RuCoNi in P21/m, +1.5% biaxial strain in the (100) plane / CHGNet 0.3.0 (machine-learned potential) / V/N 12.1 Å³/atom
Mg2GeSiO6 in R3 / PBEsol / lowest zone-centre optic mode frequency (negative when imaginary) 240.1 cm⁻¹ / direction-averaged optical dielectric constant 3.450 / polarization-averaged long-wavelength refractive index 1.857 / optical anisotropy Δn (n_e − n_o) -0.075
Au2NaClBr2 in P3m1, at 0.5 GPa / PBE+D3(BJ) / calculated band gap 0.00 eV
TiSnPb2O6 in P4mm / MACE-MPA-0 (machine-learned potential) / lowest zone-centre optic mode frequency (negative when imaginary) -92.99 cm⁻¹